Ta2GaC MAX phase (P63/mmc)
functional: SevenNet-l3i5 (machine-learned potential)
lowest optical phonon at the zone centre (negative if imaginary): 48.83 cm⁻¹

Sc$_{2}$TeSe$_{3}$ (P1), under biaxial strain of -3% in the (010) plane
functional: LDA
energy relative to the unstrained cell: 12.09 meV/atom
mean in-plane stress, positive in tension: -2.659 GPa

Cd$_{3}$In$_{3}$P$_{3}$SeS$_{2}$ (Cm)
functional: r2SCAN
energy of formation: -0.6 eV per atom

CaLaNO (R3m), same cell size and shape as SrLaNO
functional: r2SCAN
mean distance to the nearest neighbour: 2.535 Å
mean distance from the Ca site to its 6 nearest neighbours: 2.650 Å